Within r²SCAN+rVV10, a surface Mo atom (bonded to H and 10 Mo; level with the adsorbate-free surface's top heavy atom; one of 2 alike) beside the adsorbed product of the step Et* → CH2=CH2* + H* (earlier: Et is adsorbed alone) on clean (110) surface of molybdenum (coverage 0.89 × 10¹⁴ cm⁻²) (remark: the product may have lower forms) is found to have a Mo-H bond distance of 1.93 Å, a shortest Mo–Mo bond of 2.65 Å and a length of the longest molybdenum–molybdenum bond of 3.15 Å.